S (P21): theory against experiment

Density
- experiment: 2.002 g/cm³ (β, from unit cell)
- calculated, rev-vdW-DF2: 1.94 g/cm³